Calculated properties

When cubic La₃CdO in Pm3̄m, cubic (uniaxially strained by +2% along [110]) is calculated with AM05 (remark: without LO-TO splitting), the highest zone-center phonon is 357 cm-1. We ran DFT-r2SCAN on Cu2Zn3 in P-3m1 and found that its resistivity times mean free path, ρλ (along c) is 7.606 10⁻¹⁶ Ω m². We ran HISS on NiCo2GeSi2 in P4mm and found that its density of states within about 0.2 eV of the Fermi level is 0.162 states/eV per atom, its spin polarisation near the Fermi level is 40.83 % and its largest spin moment on one atom is 1.157 μB. When rhombohedral Tl₄CdP₄S in R3m, rhombohedral is calculated with DFT-PBEsol, the volume is 26.7 Å³/atom. When tetragonal Ga₂CaSiN₄ in I4̄2m, tetragonal (at a pressure of 6 GPa) is calculated with SevenNet-l3i5 (machine-learned potential), the volume is 11.6 Å³/atom. When SnSi7C2Ge6 in Imm2 is calculated with DFT-r2SCAN, the lowest optical phonon at the zone centre (negative if imaginary) is 45.42 cm⁻¹. We ran DFT-PBEsol on tetragonal ZnLi₂GeTe₄ in I4̄, tetragonal and found that its hole mass (harmonic mean over directions) is 0.306 m_e, its shear modulus (Hill average) is 11.49 GPa, its Young's modulus (Hill average) is 30.47 GPa, its elastic constant C11 is 39.43 GPa and its elastic constant C12 is 20.85 GPa. We ran GFN1-xTB (tight binding) on trigonal Al₃P₂As in P3m1, trigonal (at a pressure of 3 GPa) and found that its volume is 20.6 Å³/atom. When Ge3Sn4 in R3m is calculated with PET-OMat-S (machine-learned potential), the volume is 31.1 Å³/atom. When monoclinic WTaGe₂Si₂ in C2/m, monoclinic is calculated with PBEsol+SOC, the density of states within about 0.2 eV of the Fermi level is 0.263 states/eV per atom. We ran DFT-PBEsol on trigonal RuNb₃TaN₅ in P3m1, trigonal and found that its density of states within about 0.2 eV of the Fermi level is 0.421 states/eV per atom. When rhombohedral HfSc₂MgO₆ in R3, rhombohedral is calculated with DFT-r2SCAN (remark: doubtful), the electron effective mass is 2.32 m_e. When Ba3As3P3N8O6 in P1 is calculated with DFT-HSE06, the volume is 14.1 Å³/atom. We ran HSE12s on tetragonal Au₄MnHf in P4/mmm, tetragonal (at a pressure of 8 GPa) and found that its calculated band gap is 0.00 eV. When Rh2Co3Ni in C2/m (+1% uniaxial strain along [001]) is calculated with DFT-HSE06, the density of states within about 0.2 eV of the Fermi level is 0.316 states/eV per atom, the spin polarisation near the Fermi level is -18.90 % and the largest spin moment on one atom is 2.314 μB. We ran DFT-r2SCAN on TiP-type MoC (at a pressure of 12 GPa) and found that its volume is 10.1 Å³/atom.